Formula; Space group; Functional; Remark; Reciprocal of the direction-averaged inverse hole effective mass [m₀]
MgSn5O6; Pm; LDA; -; 0.993
Na2TaVO6; No. 146; PBE+U; doubtful; 2.214